| compound | symmetry | system | theory | result |
|---|---|---|---|---|
| Sr4SiGeO8 | F222 | +0.75% [100]/[001] shear strain | HLE16 | theoretical smallest direct gap 5.558 eV |
| Al2InP3 | I-4m2 | - | DFT-HSE06 | theoretical smallest direct gap 2.541 eV |
| Cd3Hg2S4Se | R3m | - | DD-RSH-CAM+SOC | theoretical smallest direct gap 1.153 eV |
| lead niobate | C2/m | under biaxial strain of -3% in the (001) plane | DFT-HSE06 | theoretical smallest direct gap 4.348 eV; elastic strain energy 16.93 meV atom⁻¹; half-trace of the in-plane stress tensor (compression negative) -6.062 GPa |
| AlGaS2Se | Cm | +2.4% strain along [010], no Poisson relaxation | GW (G₀W₀@HSE06) | theoretical smallest direct gap 3.682 eV |
| Cd3MgS2Te2 | Cm | - | DFT-PBEsol | theoretical smallest direct gap 0.825 eV |
| RuGa2 | Fddd | - | revPBE0 | theoretical smallest direct gap 2.128 eV |
| Sn4S7Te | R3m | - | HISS | theoretical smallest direct gap 1.463 eV; mh* (harmonic average over directions) 0.794 m_e |